First-principles data

a (001)-oriented CdGeAsP surface [Cc, No. 9] (half a layer of AsP termination above CdGe, from the bulk band edges) was studied in HSE06, where its E_vac − E_VBM equals 5.42 eV.